Relaxed structures from a DFT study of an ordered monolayer of the thiol C12H26S (R-SH → RS* + ½ H2, R = dodecyl) on bare RuAl(110)

They can include metastable forms, forms that only their symmetry keeps from distorting, and reference structures, such as a clean host or a free molecule. Many lattices were held, and may come from another functional. Learned potentials proposed many of the starting structures, and made any amorphous part.

A slab (12 Al, 24 C, 50 H, 12 Ru and 2 S atoms), relaxed in rev-vdW-DF2 with the first 12 atoms held:
100
Lattice="-5.9535 4.2098 0 -2.9768 -4.2098 0 0 0 42" pbc="T T F"
Ru -2.977 -2.105 1
Al -7.442 0 1
Al -4.465 0 1
Al -1.488 0 1
Ru -5.954 2.105 1
Ru -2.977 2.105 1
Al -4.465 -2.105 3.105
Al -1.488 -2.105 3.105
Ru -5.954 0 3.105
Ru -2.977 0 3.105
Ru 0 0 3.105
Al -4.465 2.105 3.105
Ru -2.975 -2.099 5.205
Al -7.436 0.009 5.249
Al -4.479 -0.011 5.244
Al -1.483 0.005 5.176
Ru -5.953 2.101 5.211
Ru -2.981 2.108 5.217
Al -4.476 2.084 7.239
Al -4.48 -2.183 7.286
Al -1.464 -2.047 7.292
Ru -8.892 0.008 7.385
Ru -3.011 -0.04 7.377
Ru -5.974 -0.05 7.703
S -4.22 -0.038 9.312
S -7.704 0.196 9.369
H -5.604 2.218 9.999
H -4.887 -2.241 10.153
C -4.224 -1.437 10.524
H -3.195 -1.833 10.571
C -5.107 3.024 10.558
H -4.151 2.637 10.947
H -0.992 -0.288 11.244
H -5.629 -0.286 11.68
C -6.003 3.539 11.681
C -4.7 -0.861 11.852
H -3.961 -0.123 12.217
H -8.494 0.189 12.182
H -6.862 1.63 12.225
H -2.603 1.486 12.503
C -6.313 2.453 12.721
C -4.958 -1.912 12.929
H -5.365 2.012 13.087
H -4.008 -2.386 13.235
H -2.124 -0.811 13.55
H -6.606 -0.835 13.809
C -1.167 -1.235 13.912
C -5.668 -1.32 14.144
H -0.623 -0.388 14.375
H -7.972 1.084 14.542
H -5.051 -0.507 14.574
H -3.596 1.037 14.778
C -7.407 1.925 14.989
C -3.012 1.865 15.226
H -6.453 1.49 15.346
H -2.075 1.405 15.594
H -3.183 -1.279 15.82
H -4.727 2.911 16.024
C -2.235 -1.723 16.18
C -3.79 2.455 16.398
H -1.665 -0.883 16.624
H -3.112 -3.59 16.836
H -6.187 -0.923 16.843
H -4.696 0.6 17.035
C -2.539 -2.749 17.273
C -4.117 1.432 17.482
H -7.547 1.019 17.64
H -3.179 0.976 17.855
H -4.264 -1.72 18.085
H -5.835 2.477 18.28
C -3.318 -2.163 18.452
C -4.898 2.021 18.654
H -2.744 -1.322 18.887
H -1.23 0.192 19.121
H -4.317 2.854 19.097
H -5.821 0.178 19.307
C -3.626 -3.179 19.552
C -5.223 1.002 19.744
H -2.681 -3.627 19.914
H -4.285 0.534 20.1
H -5.338 -2.138 20.379
H -6.906 2.082 20.57
C -4.393 -2.59 20.737
C -5.974 1.605 20.929
H -3.809 -1.756 21.173
H -2.323 -0.224 21.394
H -5.368 2.425 21.363
H -6.941 -0.204 21.597
C -1.722 0.596 21.83
C -6.306 0.595 22.025
H -0.779 0.13 22.167
H -5.378 0.096 22.356
H -3.412 1.65 22.729
H -1.989 -2.482 22.926
C -2.458 1.188 23.032
C -7.008 1.224 23.228
H -4.83 -2.24 23.521
H -6.366 1.982 23.709
H -2.681 0.418 23.788
H -7.263 0.471 23.99

A slab (12 Al, 24 C, 50 H, 12 Ru and 2 S atoms), relaxed in rev-vdW-DF2 with the first 12 atoms held:
100
Lattice="-5.9535 4.2098 0 -2.9768 -4.2098 0 0 0 42" pbc="T T F"
Ru -2.977 -2.105 1
Al -7.442 0 1
Al -4.465 0 1
Al -1.488 0 1
Ru -5.954 2.105 1
Ru -2.977 2.105 1
Al -4.465 -2.105 3.105
Al -1.488 -2.105 3.105
Ru -5.954 0 3.105
Ru -2.977 0 3.105
Ru 0 0 3.105
Al -4.465 2.105 3.105
Ru -2.975 -2.117 5.216
Al -7.445 -0.009 5.245
Al -4.463 -0.005 5.172
Al -1.486 0.006 5.246
Ru -5.956 2.11 5.21
Ru -2.977 2.102 5.208
Al -1.488 -2.097 7.241
Al -4.449 -2.035 7.282
Al -4.48 2.046 7.287
Ru -5.976 0.011 7.385
Ru -2.948 0.031 7.391
Ru -2.972 -4.191 7.676
S -7.215 -0.287 9.295
S -1.714 0.043 9.335
H -3.874 -2.045 10.227
H -1.642 -2.296 10.297
H -5.654 -2.161 10.302
C -4.716 -2.709 10.487
C -7.243 0.94 10.671
H -5.285 1.837 10.913
H -8.011 0.528 11.348
H -5.35 0.131 11.384
C -5.916 1.081 11.417
C -1.643 0.987 11.92
H -0.899 0.17 11.965
H -2.605 0.53 12.214
H -3.353 -1.581 12.526
C -4.22 -2.141 12.926
C -6.198 1.469 12.875
H -6.88 2.343 12.894
H -5.039 -1.406 13.039
H -4.449 2.666 13.336
H -6.766 0.643 13.35
H -4.253 0.939 13.672
C -4.974 1.776 13.736
H -3.038 -3.457 14.161
C -3.858 -2.723 14.291
H -1.742 0.917 14.688
H -2.577 -1.097 14.907
C -5.356 2.005 15.2
C -3.43 -1.674 15.313
H -6.094 2.829 15.264
H -4.252 -0.947 15.465
H -5.883 1.103 15.572
H -6.653 -0.975 15.8
H -3.427 1.5 16.043
C -4.181 2.305 16.13
H -2.203 -2.996 16.506
C -3.037 -2.282 16.658
H -3.885 -2.88 17.045
H -1.774 -0.663 17.335
C -4.602 2.442 17.593
C -2.635 -1.251 17.709
H -5.36 3.244 17.686
H -3.463 -0.529 17.852
H -5.109 1.509 17.909
H -5.922 -0.539 18.248
H -5.656 -2.276 18.45
C -6.421 -1.481 18.549
H -7.389 1.619 18.913
C -2.275 -1.881 19.053
H -3.132 -2.487 19.407
H -1.041 -0.264 19.786
C -6.859 -1.38 20.01
C -1.904 -0.865 20.131
H -7.626 -0.587 20.11
H -2.742 -0.152 20.266
H -4.385 1.885 20.302
H -5.212 -0.156 20.697
H -4.947 -1.895 20.885
C -5.714 -1.102 20.982
H -6.687 1.985 21.341
C -1.57 -1.511 21.475
H -2.435 -2.113 21.812
H -0.327 0.081 22.234
C -6.169 -1.014 22.439
H -6.92 -0.209 22.538
C -1.205 -0.504 22.565
H -2.032 0.221 22.679
H -3.716 2.259 22.709
H -4.488 0.165 23.173
H -4.283 -1.589 23.372
C -5.02 -0.771 23.415
H -6.026 2.332 23.827
C -0.907 -1.162 23.912
H -1.784 -1.717 24.283
H -5.376 -0.693 24.454
H -0.634 -0.418 24.676

A slab (12 Al, 24 C, 50 H, 12 Ru and 2 S atoms), relaxed in rev-vdW-DF2 with the first 12 atoms held:
100
Lattice="-5.9535 4.2098 0 -2.9768 -4.2098 0 0 0 42" pbc="T T F"
Ru -2.977 -2.105 1
Al -7.442 0 1
Al -4.465 0 1
Al -1.488 0 1
Ru -5.954 2.105 1
Ru -2.977 2.105 1
Al -4.465 -2.105 3.105
Al -1.488 -2.105 3.105
Ru -5.954 0 3.105
Ru -2.977 0 3.105
Ru 0 0 3.105
Al -4.465 2.105 3.105
Ru -5.951 -2.097 5.212
Ru -2.98 -2.115 5.208
Al -7.442 0 5.209
Al -4.449 0.005 5.246
Al -1.505 -0.008 5.247
Ru -5.954 2.105 5.188
Al -4.464 -2.107 7.25
Al -7.47 2.013 7.269
Al -4.441 2.202 7.259
Ru -0.072 -0.051 7.394
Ru -5.879 0.058 7.392
Ru -2.973 -0.017 7.624
S -1.367 -0.299 9.364
S -4.567 0.38 9.352
H -6.24 -1.79 9.627
H -2.251 -2.581 9.691
C -4.081 1.989 10.223
H -4.928 2.692 10.164
C -1.677 -1.887 10.329
H -6.649 1.86 10.509
H -3.407 -1.217 11.442
C -2.407 -1.644 11.644
H -2.771 1.062 11.663
C -3.615 1.774 11.655
H -3.163 -3.659 11.884
H -6.177 -1.467 11.999
H -1.857 -0.897 12.246
H -5.186 0.408 12.217
C -2.554 -2.937 12.461
H -7.515 0.803 12.594
C -4.708 1.324 12.616
H -5.501 2.097 12.656
H -4.196 -2.261 13.708
C -3.183 -2.692 13.836
H -3.379 0.305 13.982
C -4.198 1.047 14.028
H -0.921 -0.492 14.228
H -2.592 -1.921 14.368
H -5.764 -0.355 14.497
H -3.754 1.968 14.452
C -3.268 -3.937 14.721
H -8.215 -0.179 14.816
C -5.296 0.537 14.957
H -6.099 1.296 15.032
H -1.847 1.034 16.025
C -0.846 0.568 16.117
H -3.999 -0.584 16.276
C -4.804 0.173 16.356
H -1.591 -1.418 16.538
H -3.181 -2.884 16.608
H -6.384 -1.235 16.768
H -4.342 1.061 16.829
C -0.94 -0.663 17.019
H -5.894 3.076 17.103
C -5.916 -0.358 17.256
H -6.715 0.404 17.342
H -2.468 0.123 18.341
C -1.472 -0.353 18.42
H -4.651 -1.526 18.568
C -5.441 -0.755 18.652
H -2.231 -2.332 18.838
H -0.814 0.395 18.902
H -4.964 0.117 19.14
H -4.059 2.058 19.055
C -1.565 -1.587 19.317
H -6.524 2.141 19.382
C -6.569 -1.273 19.541
H -7.364 -0.505 19.605
C -2.073 -1.293 20.729
H -3.062 -0.798 20.674
H -5.337 -2.437 20.889
C -6.121 -1.657 20.95
H -2.885 -3.249 21.131
H -1.397 -0.565 21.218
H -4.749 1.171 21.346
H -5.643 -0.785 21.437
C -2.176 -2.544 21.602
H -7.152 1.151 21.614
C -4.291 2.055 21.828
H -5.083 2.826 21.86
C -2.618 -2.25 23.035
H -3.604 -1.758 23.056
H -3.077 0.924 23.245
C -3.858 1.701 23.249
H -1.9 -1.58 23.538
H -2.69 -3.172 23.634
H -6.423 -1.626 23.767
H -4.702 1.326 23.849

A slab (8 Al, 12 C, 25 H, 8 Ru and 1 S atoms), relaxed in rev-vdW-DF2 with the first 8 atoms held:
54
Lattice="-2.9768 4.2098 0 -2.9768 -4.2098 0 0 0 42" pbc="T T F"
Ru -2.977 -2.105 1
Al -4.465 0 1
Al -1.488 0 1
Ru -2.977 2.105 1
Al -1.488 -2.105 3.105
Ru -2.977 0 3.105
Ru 0 0 3.105
Al -1.488 2.105 3.105
Ru -2.973 -2.099 5.206
Al -1.487 0.005 5.169
Ru -2.981 2.109 5.206
Al -4.468 0.002 5.271
Al -1.49 -2.099 7.289
Al -1.489 2.079 7.263
Ru -2.945 -0.023 7.431
Ru -0.037 -0.024 7.438
S -4.464 0.079 9.202
H -1.619 1.926 9.87
H -2.256 -1.593 10.344
C -4.388 -1.333 10.401
C -3.036 -1.367 11.095
H -2.239 3.062 11.11
H -2.793 -0.367 11.501
H -3.302 -3.388 11.826
H -3.861 1.369 12.07
C -2.991 -2.401 12.222
C -4.578 1.695 12.848
H -3.73 -2.136 13.003
H -1.26 -1.512 13.173
H -4.894 -0.26 13.724
H -2.436 0.202 13.884
C -4.527 0.739 14.038
C -3.133 0.598 14.647
H -2.258 -3.123 14.816
H -2.747 1.601 14.915
H -3.51 -1.296 15.628
H -1.029 -0.907 15.716
C -3.099 -0.298 15.884
C -1.7 -0.462 16.476
H -3.778 0.117 16.655
H -1.279 0.538 16.7
H -2.102 -2.311 17.527
H -2.59 2.246 17.585
C -1.672 -1.313 17.744
C -3.249 2.728 18.333
H -2.337 -0.859 18.504
H -2.808 3.727 18.521
H -3.666 0.92 19.439
H -1.145 1.278 19.485
C -3.227 1.918 19.629
C -1.821 1.762 20.209
H -3.887 2.404 20.372
H -4.364 -1.465 20.459
H -1.822 1.154 21.127

A slab (8 Al, 12 C, 25 H, 8 Ru and 1 S atoms), relaxed in rev-vdW-DF2 with the first 8 atoms held:
54
Lattice="-2.9768 4.2098 0 -2.9768 -4.2098 0 0 0 42" pbc="T T F"
Ru -2.977 -2.105 1
Al -4.465 0 1
Al -1.488 0 1
Ru -2.977 2.105 1
Al -1.488 -2.105 3.105
Ru -2.977 0 3.105
Ru 0 0 3.105
Al -1.488 2.105 3.105
Ru -2.981 -2.094 5.21
Al -4.472 0.01 5.166
Ru -2.972 2.109 5.208
Al -1.481 0.003 5.264
Al -4.456 -2.085 7.3
Al -4.463 2.08 7.278
Ru -5.906 -0.037 7.429
Ru -2.995 -0.013 7.408
S -1.484 0.241 9.164
H -4.652 1.354 10.023
H -3.086 -0.813 10.533
C -1.989 -0.793 10.635
C -4.44 2.015 10.884
H -3.344 2.019 11.022
H -1.736 -0.134 11.485
H -5.002 -0.636 11.741
H -3.276 -2.674 11.947
C -2.186 -2.723 12.135
C -4.8 0.07 12.57
H -3.716 0.004 12.774
H -2 -2.032 12.981
H -2.47 1.71 13.492
H -0.704 -0.292 13.626
C -5.569 -0.362 13.819
C -2.253 2.438 14.299
H -4.141 -1.847 14.485
H -5.366 0.357 14.637
H -2.903 -0.102 15.28
H -4.1 2.118 15.38
C -3.011 2.042 15.564
C -2.679 0.64 16.071
H -1.589 0.563 16.255
H -2.792 2.778 16.363
H -3.347 -1.877 17.105
H -4.525 0.349 17.161
C -3.436 0.272 17.347
C -3.108 -1.121 17.879
H -2.017 -1.203 18.049
H -3.214 1.023 18.13
H -4.937 -1.385 18.999
H -0.758 0.577 18.952
C -3.848 -1.466 19.172
C -3.507 -2.857 19.702
H -2.434 -2.937 19.942
H -3.607 -0.706 19.939
H -1.098 1.112 20.615

A slab (8 Al, 12 C, 25 H, 8 Ru and 1 S atoms), relaxed in rev-vdW-DF2 with the first 8 atoms held:
54
Lattice="-2.9768 4.2098 0 -2.9768 -4.2098 0 0 0 42" pbc="T T F"
Ru -2.977 -2.105 1
Al -4.465 0 1
Al -1.488 0 1
Ru -2.977 2.105 1
Al -1.488 -2.105 3.105
Ru -2.977 0 3.105
Ru 0 0 3.105
Al -1.488 2.105 3.105
Ru -2.971 -2.108 5.206
Al -4.468 -0.006 5.169
Ru -2.981 2.099 5.206
Al -1.485 -0.002 5.271
Al -4.465 -2.083 7.255
Al -4.462 2.1 7.292
Ru -5.914 0.026 7.444
Ru -3.011 0.017 7.432
S -1.489 -0.062 9.204
H -4.486 -1.885 9.776
H -3.763 1.206 10.373
C -1.62 1.392 10.363
H -3.729 -2.904 11.042
C -2.946 1.344 11.11
H -3.122 2.331 11.576
H -2.771 -0.727 11.725
H -5.143 -0.081 12.091
C -3.013 0.254 12.18
C -4.382 0.177 12.854
H -2.233 0.44 12.944
H -4.665 1.178 13.235
H -4.127 -1.827 13.63
H -3.579 2.947 13.887
C -4.439 -0.83 14.001
C -2.842 3.27 14.647
H -3.694 -0.549 14.771
H -0.198 0.064 14.979
H -2.519 1.313 15.512
H -1.999 -2.419 15.695
C -2.88 2.31 15.835
C -4.268 2.168 16.458
H -2.164 2.654 16.607
H -1.669 -1.042 16.748
H -3.901 0.251 17.393
H -3.397 -3.541 17.537
C -4.293 1.248 17.678
C -2.706 -3.12 18.292
H -3.595 1.638 18.444
H -3.111 -2.121 18.546
H -5.293 -0.788 19.29
H -1.846 -0.368 19.414
C -5.699 0.21 19.543
C -1.143 0.062 20.146
H -5.009 0.637 20.295
H -1.545 1.042 20.453
H -1.139 -0.591 21.033

A slab (20 Al, 24 C, 50 H, 20 Ru and 2 S atoms), relaxed in rev-vdW-DF2 with the first 20 atoms held:
116
Lattice="2.9768 8.4196 0 -5.9535 4.2098 0 0 0 42" pbc="T T F"
Ru -2.977 2.105 1
Ru 0 2.105 1
Al -4.465 4.21 1
Al -1.488 4.21 1
Al 1.488 4.21 1
Ru -2.977 6.315 1
Ru 0 6.315 1
Al -1.488 8.42 1
Al 1.488 8.42 1
Ru -2.977 10.524 1
Ru 0 0 3.105
Al -1.488 2.105 3.105
Ru -2.977 4.21 3.105
Ru 0 4.21 3.105
Al -4.465 6.315 3.105
Al -1.488 6.315 3.105
Al 1.488 6.315 3.105
Ru -2.977 8.42 3.105
Ru 0 8.42 3.105
Al -1.488 10.524 3.105
Ru -2.976 2.12 5.193
Ru 0.001 2.123 5.222
Al -4.477 4.212 5.204
Ru -2.975 6.311 5.216
Ru -0.002 6.286 5.205
Al -1.483 8.419 5.183
Al 1.491 8.419 5.207
Ru -2.973 10.517 5.189
Al -1.486 4.211 5.257
Al -4.46 8.408 5.252
Al 1.468 6.373 7.227
Al -1.488 2.033 7.274
Ru -5.929 4.211 7.332
Al -4.448 6.296 7.312
Al -1.498 6.359 7.298
Ru -0.043 8.423 7.284
Al -1.479 10.537 7.305
Ru -2.944 4.227 7.403
Ru -2.993 8.474 7.404
Ru 0.004 4.223 7.673
S -1.679 3.785 9.268
S -4.238 8.71 9.332
H -3.043 11.743 9.382
H 0.66 6.618 9.893
H -1.374 6.7 9.99
C 1.547 6.099 10.297
C -3.254 11.293 10.393
H -5.422 5.634 10.636
H -2.984 6.422 10.644
H -2.314 10.804 10.706
C -1.914 6.224 10.832
C -1.647 4.734 10.865
H 1.354 8.662 10.976
H -0.645 4.513 11.267
H 1.3 5.735 11.309
H -1.024 8.806 11.286
C 2.289 8.201 11.354
H -2.388 4.208 11.492
C -5.609 5.092 11.585
H -4.644 4.646 11.892
H 1.106 3.523 12.084
C -1.46 6.871 12.146
H -2.615 8.702 12.055
C -1.559 8.394 12.166
H -1.103 2.297 12.336
H -0.41 6.586 12.344
H 2.033 7.745 12.332
C -0.141 1.855 12.662
H -3.512 2.527 12.658
C 0.843 2.968 13.007
H -2.044 6.453 12.989
H -4.164 6.731 13.367
C -0.974 8.985 13.448
H -2.115 10.825 13.45
H 1.511 5.64 13.498
H 0.085 8.673 13.54
C -1.057 10.506 13.531
H -0.372 1.283 13.584
H -0.654 4.361 13.728
C 0.309 3.932 14.068
H -3.007 4.635 14.091
H -1.495 8.546 14.322
C 1.274 5.065 14.415
C -3.434 2.644 14.82
H -4.597 4.467 14.847
H -3.719 8.846 14.758
H -2.372 2.341 14.89
C -3.537 4.163 14.942
H 1.909 7.739 14.891
H 0.075 3.362 14.988
H -0.231 6.44 15.139
C 0.735 6.02 15.479
H -2.564 6.707 15.546
H -0.963 10.597 15.688
C 1.693 7.163 15.814
H -3.291 10.956 16.147
H -0.64 1.431 16.294
H -1.907 4.413 16.345
C -2.971 4.704 16.255
H -4.16 6.512 16.284
H 0.511 5.448 16.401
C -3.096 6.221 16.389
H 0.185 8.525 16.545
C 1.155 8.115 16.883
H -2.185 8.798 17.001
H -3.492 4.217 17.102
C -0.865 0.844 17.2
H 0.093 0.467 17.596
C -2.552 6.767 17.709
H -1.487 6.488 17.805
H 0.941 7.543 17.805
C -2.7 8.283 17.83
H -3.762 8.581 17.795
H -1.289 1.535 17.946
H -3.076 6.274 18.548
H -2.275 8.661 18.773

A slab (20 Al, 24 C, 50 H, 20 Ru and 2 S atoms), relaxed in rev-vdW-DF2 with the first 20 atoms held:
116
Lattice="2.9768 8.4196 0 -5.9535 4.2098 0 0 0 42" pbc="T T F"
Ru -2.977 2.105 1
Ru 0 2.105 1
Al -4.465 4.21 1
Al -1.488 4.21 1
Al 1.488 4.21 1
Ru -2.977 6.315 1
Ru 0 6.315 1
Al -1.488 8.42 1
Al 1.488 8.42 1
Ru -2.977 10.524 1
Ru 0 0 3.105
Al -1.488 2.105 3.105
Ru -2.977 4.21 3.105
Ru 0 4.21 3.105
Al -4.465 6.315 3.105
Al -1.488 6.315 3.105
Al 1.488 6.315 3.105
Ru -2.977 8.42 3.105
Ru 0 8.42 3.105
Al -1.488 10.524 3.105
Ru 0.003 2.122 5.204
Al -4.469 4.22 5.201
Ru -2.984 6.32 5.207
Ru 0.012 6.318 5.209
Al -4.459 8.426 5.174
Al 1.491 8.421 5.195
Ru -2.977 10.523 5.215
Ru -0.006 10.526 5.189
Al -1.487 4.213 5.252
Al -1.497 8.424 5.267
Al -1.5 2.045 7.23
Al -1.485 6.293 7.215
Al -4.446 6.265 7.331
Ru 2.961 8.411 7.309
Al -1.491 10.565 7.271
Ru -2.958 4.178 7.424
Ru 0.066 4.169 7.432
Al 1.476 6.326 7.356
Ru -0.029 8.404 7.433
Ru -3.017 8.396 7.472
S -1.453 3.908 9.172
S -1.5 8.616 9.238
H 0.036 0.975 9.697
H -1.604 6.276 9.913
H -2.211 1.763 10.07
H 0.769 2.477 10.283
H 0.775 7.308 10.283
C -1.403 2.458 10.356
C -1.369 7.214 10.444
C -0.055 1.763 10.485
H 0.222 5.018 11.042
C 0.016 7.162 11.077
H -2.165 7.388 11.187
H -1.681 2.942 11.306
H -4.545 3.677 11.348
H -3.505 10.229 11.638
H -3.671 5.175 11.687
C 0.3 5.834 11.784
H 0.134 8.007 11.784
C 0.128 1.139 11.87
C -4.528 4.555 12.024
H 2.246 8.902 12.102
H -3.987 7.865 12.318
C 1.69 5.799 12.417
H 0.105 1.949 12.625
H -0.468 5.636 12.556
H -1.784 8.911 12.976
H -3.105 2.354 13.07
C -3.931 8.671 13.078
H 1.774 6.607 13.17
H -2.164 3.841 13.279
C -4.3 4.112 13.471
C -3.036 3.28 13.675
H -2.252 6.521 13.682
C -2.553 8.666 13.737
H 1.251 4.218 13.834
H -2.201 11.955 13.822
H -4.252 5.011 14.117
H -0.048 7.573 14.273
C -2.193 7.347 14.418
H -2.503 9.483 14.482
H -1.548 1.171 14.729
H -0.63 2.671 14.907
C -2.765 2.917 15.134
H -0.504 5.226 15.074
C -0.804 7.368 15.056
H -2.948 7.114 15.194
C -1.486 2.103 15.325
H -0.651 10.771 15.538
H 1.698 6.355 15.645
H -2.704 3.844 15.734
C -0.443 6.075 15.783
H -0.74 8.215 15.766
H 1.3 3.98 16.341
H -5.872 4.259 16.369
C 0.946 6.106 16.42
H -5 5.786 16.531
H -1.201 5.871 16.566
C -1.187 1.754 16.783
C 0.121 0.984 16.96
H -2.462 9.313 17.013
C 1.333 4.79 17.093
H 0.995 6.928 17.161
H 0.953 9.58 17.2
H -1.147 2.685 17.381
C -3.24 9.043 17.746
H 0.571 4.53 17.852
H -4.141 3.208 18.014
H -3.342 4.784 18.201
H -2.967 8.07 18.184
C -5.509 4.862 18.416
C -4.165 4.154 18.58
H -3.206 9.795 18.552
H 2.614 8.44 18.832
H 0.439 1.584 19.011
H -3.951 3.921 19.634

A slab (20 Al, 24 C, 50 H, 20 Ru and 2 S atoms), relaxed in rev-vdW-DF2 with the first 20 atoms held:
116
Lattice="-8.9303 8.4196 0 -2.9768 -4.2098 0 0 0 42" pbc="T T F"
Ru -2.977 -2.105 1
Al -4.465 0 1
Al -1.488 0 1
Ru -8.93 2.105 1
Ru -5.954 2.105 1
Ru -2.977 2.105 1
Al -10.419 4.21 1
Al -7.442 4.21 1
Al -4.465 4.21 1
Ru -8.93 6.315 1
Al -4.465 -2.105 3.105
Al -1.488 -2.105 3.105
Ru -5.954 0 3.105
Ru -2.977 0 3.105
Ru 0 0 3.105
Al -7.442 2.105 3.105
Al -4.465 2.105 3.105
Ru -8.93 4.21 3.105
Ru -5.954 4.21 3.105
Al -7.442 6.315 3.105
Ru -2.981 -2.109 5.205
Al -4.462 0.005 5.169
Ru -8.928 2.095 5.21
Ru -5.959 2.115 5.212
Ru -2.975 2.111 5.22
Al -10.407 4.209 5.179
Al -7.448 4.218 5.193
Ru -8.924 6.334 5.202
Al -7.439 0.004 5.271
Al -1.5 0.002 5.264
Al -4.474 -2.106 7.303
Al -7.443 2.139 7.298
Al -4.464 2.079 7.281
Ru -8.94 4.207 7.29
Al -10.429 6.272 7.252
Al -7.438 6.298 7.333
Ru -5.913 -0.013 7.447
Ru -8.929 8.398 7.42
Ru -3.021 -0.042 7.454
Ru -5.952 4.184 7.454
S -7.43 0.038 9.225
S -1.479 0.017 9.218
H -10.197 6.042 9.76
H -4.169 1.893 9.898
H -7.975 7.298 10.068
C -1.15 -1.438 10.339
C -4.235 2.855 10.444
H -5.119 -0.91 10.529
C -8.677 7.126 10.908
H -1.929 -1.412 11.118
H -5.15 2.848 11.063
H -8.149 5.028 11.075
C -5.954 -1.053 11.245
H -9.071 2.203 11.443
H -8.628 8.042 11.529
H -2.349 1.141 11.73
C -8.182 5.927 11.722
H -6.083 -0.084 11.765
H -3.564 -1.285 12.258
C -2.563 2.088 12.261
C -6.791 6.228 12.285
H -8.883 5.697 12.547
H -6.033 4.222 12.635
H -9.819 2.972 12.849
C -4.294 -1.643 13.009
H -7.151 1.688 13.019
H -3.385 1.876 12.973
C -6.199 5.159 13.202
H -3.366 -3.577 13.325
H -4.553 -0.748 13.608
H -1.678 -1.708 13.667
C -7.866 1.429 13.827
C -3.598 -2.664 13.907
H -6.92 4.906 14.003
H -3.993 3.712 14.265
H -8.061 2.379 14.364
C -2.308 -2.087 14.496
H -5.221 1.289 14.585
H -1.299 1.222 14.721
H -10.146 4.475 14.723
C -7.201 0.448 14.791
H -2.555 -1.197 15.107
H -8.526 6.374 15.058
C -10.416 5.358 15.336
C -5.925 1.027 15.401
H -4.935 4.39 15.597
H -4.988 -0.861 15.914
H -6.166 1.987 15.898
C -9.147 6.002 15.897
H -3.263 0.977 16.088
H -8.004 4.183 16.195
H -11.032 4.969 16.17
C -5.216 0.109 16.397
H -9.413 1.921 16.517
H -9.427 6.899 16.482
C -8.309 5.076 16.777
C -3.927 0.725 16.939
H -5.898 -0.126 17.236
C -7.068 5.762 17.349
H -2.958 -1.143 17.437
H -4.159 1.691 17.429
H -1.199 0.687 17.54
H -8.935 4.697 17.607
H -5.913 3.965 17.703
C -3.167 -0.169 17.918
H -7.379 6.663 17.911
H -7.333 1.745 18.019
C -6.231 4.866 18.262
C -1.86 0.462 18.395
H -3.814 -0.393 18.786
C -7.982 1.372 18.828
H -2.046 1.413 18.92
H -1.307 -0.2 19.079
H -6.864 4.499 19.09
H -8.28 2.241 19.436
H -7.378 0.708 19.466
